## MoSi₂ in I4/mmm, unsupported 1.17-nm-thick nanosheet with (001) faces, made, conduction along [110] at 300 K, slab of 9 atomic layers cleaved to leave Si 1.29 Å above the underlying Mo plane on each face, ordered array of 9.7 H adatoms per nm² on the upper face
r²SCAN results
remark: not checked against measurements
G_ball/W: 5.43 G₀/nm
ballistic conductance per unit area: 0.359 ×10¹⁵ S/m²
conductance per unit cross section relative to bulk in the ballistic limit: 3.19
(σ/τ)/(σ/τ)_bulk at equal constant τ: 2.16
ballistic conductance normalized to the clean-film value in the same crystallographic direction: 1.57

## VSi₂ in P6₂22, unsupported 0.21-nm-thick nanosheet with (0001) faces, made, 1 monolayer, 300 K, transport along [101̄0]
r²SCAN results
remark: not checked against measurements; magnetic here, unlike the bulk, perhaps spuriously
G_ball/W (ΔEF = -0.2 eV): 4.01 G₀/nm
G_ball/W (ΔEF = -0.1 eV): 3.82 G₀/nm
G_ball/W (ΔEF = +0.1 eV): 4.00 G₀/nm
G_ball/W (ΔEF = +0.2 eV): 4.07 G₀/nm

## CoSi in P2₁3, unsupported 1.1-nm-thick nanosheet with (100) faces, made, thickness: 20 atomic layers, both terminations: Co/Si, cut 0.87 Å above the next Co/Si layer, top-face adsorbate: F (ordered, 5.2 atoms/nm²), T: 300 K, current: in-plane <100> axis of lower conductance
PBEsol on rescaled r²SCAN geometries results
remark: not checked against measurements; functionals differ widely on its moments
G_ball/W: 3.09 G₀/nm
ballistic conductance per unit area: 0.218 ×10¹⁵ S/m²
conductance per unit cross section relative to bulk in the ballistic limit: 2.89
(σ/τ)/(σ/τ)_bulk at equal constant τ: 2.05
ballistic conductance normalized to the clean-film value in the same crystallographic direction: 0.648

## RuAl in Pm3̄m, unsupported 1.12-nm-thick nanosheet with (111) faces, made, 13 atomic layers, Al-terminated on both sides, ordered H adlayer of 6.5 atoms/nm² on the top surface, T = 300 K, transport along [12̄1]
PBEsol on rescaled r²SCAN geometries results
remark: not checked against measurements
G_ball/W (ΔEF = -0.2 eV): 12.4 G₀/nm
G_ball/W (ΔEF = -0.1 eV): 12.2 G₀/nm
G_ball/W (ΔEF = +0.1 eV): 10.6 G₀/nm
G_ball/W (ΔEF = +0.2 eV): 9.42 G₀/nm

## MoP in P6̄m2, unsupported 1.78-nm-thick nanosheet with (112̄0) faces, made, 11 atomic layers thick, [0001] transport direction, T = 300 K
RPBE on rescaled r²SCAN geometries results
remark: not checked against measurements; functionals differ widely on its moments
G_ball/W (ΔEF = -0.2 eV): 11.5 G₀/nm
G_ball/W (ΔEF = -0.1 eV): 11.0 G₀/nm
G_ball/W (ΔEF = +0.1 eV): 13.4 G₀/nm
G_ball/W (ΔEF = +0.2 eV): 13.4 G₀/nm

## Pt in Fm-3m, free-standing 1.81 nm thick (111) film, 8 atomic layers, 300 K, current along [10-1]
RPBE on rescaled PBEsol geometries results
remark: not checked against measurements
G_ball/W: 42.0 G₀/nm
ballistic conductance per unit area: 1.77 ×10¹⁵ S/m²
conductance per unit cross section relative to bulk in the ballistic limit: 0.879
(σ/τ)/(σ/τ)_bulk at equal constant τ: 0.695

## TiSi₂ in Fddd, unsupported 0.21-nm-thick nanosheet with (001) faces, made, 1 monolayer at 300 K, current in the [11̄0] direction, setting with a shortest and c longest
RPBE on rescaled r²SCAN geometries results
remark: not checked against measurements
G_ball/W (ΔEF = -0.2 eV): 3.90 G₀/nm
G_ball/W (ΔEF = -0.1 eV): 3.18 G₀/nm
G_ball/W (ΔEF = +0.1 eV): 2.90 G₀/nm
G_ball/W (ΔEF = +0.2 eV): 2.98 G₀/nm

## Ir in Fm3̄m, unsupported 0.68-nm-thick nanosheet with (110) faces, made, 5 atomic layers thick, top surface covered by an ordered chlorine overlayer at 9.5 atoms nm⁻², T = 300 K, current ∥ [11̄0]
PBEsol + non-self-consistent spin-orbit coupling on rescaled r²SCAN geometries results
remark: not checked against measurements; functionals differ widely on its moments; the adsorbed atoms are so close that they probably repel and overlap
G_ball/W (ΔEF = -0.2 eV): 10.3 G₀/nm
G_ball/W (ΔEF = -0.1 eV): 10.4 G₀/nm
G_ball/W (ΔEF = +0.1 eV): 13.0 G₀/nm
G_ball/W (ΔEF = +0.2 eV): 12.3 G₀/nm

## W in Im3̄m, unsupported 0.22-nm-thick nanosheet with (110) faces, made, 1 monolayer, 300 K, transport along [11̄1̄]
r²SCAN results
remark: not checked against measurements
G_ball/W: 8.88 G₀/nm
ballistic conductance per unit area: 3.07 ×10¹⁵ S/m²
conductance per unit cross section relative to bulk in the ballistic limit: 3.68
(σ/τ)/(σ/τ)_bulk at equal constant τ: 3.13

## CoSi₂ in Fm3̄m, unsupported 0.75-nm-thick nanosheet with (110) faces, made, 4 atomic layers thick, top surface covered by an ordered hydrogen overlayer at 5 atoms nm⁻², T = 300 K, current ∥ [001]
RPBE on rescaled r²SCAN geometries results
remark: not checked against measurements
G_ball/W (ΔEF = -0.2 eV): 4.51 G₀/nm
G_ball/W (ΔEF = -0.1 eV): 5.13 G₀/nm
G_ball/W (ΔEF = +0.1 eV): 4.32 G₀/nm
G_ball/W (ΔEF = +0.2 eV): 3.33 G₀/nm

## Al₃Sc in Pm3̄m, unsupported 1.02-nm-thick nanosheet with (100) faces, made, 5 atomic layers, Al-terminated on both sides, ordered O adlayer of 6 atoms/nm² on the top surface, T = 300 K, transport along [010]
PBEsol on rescaled r²SCAN geometries results
remark: not checked against measurements
G_ball/W: 5.56 G₀/nm
ballistic conductance per unit area: 0.423 ×10¹⁵ S/m²
conductance per unit cross section relative to bulk in the ballistic limit: 0.724
(σ/τ)/(σ/τ)_bulk at equal constant τ: 0.604
ballistic conductance normalized to the clean-film value in the same crystallographic direction: 0.805

## Ru in P6₃/mmc, unsupported 0.43-nm-thick nanosheet with (0001) faces, made, 2 atomic layers thick, [11̄00] transport direction, T = 300 K
RPBE on rescaled r²SCAN geometries results
remark: not checked against measurements
G_ball/W: 8.72 G₀/nm
ballistic conductance per unit area: 1.57 ×10¹⁵ S/m²
conductance per unit cross section relative to bulk in the ballistic limit: 1.13
(σ/τ)/(σ/τ)_bulk at equal constant τ: 0.798